DFT results

Sn₃PtBa (space group I4mm, No. 107) | WC | density of states within about 0.2 eV of the Fermi energy: 0.343 states/eV per atom
InAuNiSn (space group P3m1), +1.5% biaxial strain in the (11-20) plane | optB88-vdW | density of states within about 0.2 eV of the Fermi energy: 0.578 states/eV per atom | mean Fermi speed: 6.833 10⁵ m/s | average in-plane normal stress (+ tensile, − compressive): 1.490 GPa
Ru₃W₅ (space group Pm, No. 6) | hybrid DFT (HSE06) | density of states within about 0.2 eV of the Fermi energy: 0.539 states/eV per atom
TaPt8 (space group I4/mmm) | DFT (r2SCAN) | density of states within about 0.2 eV of the Fermi energy: 0.827 states/eV per atom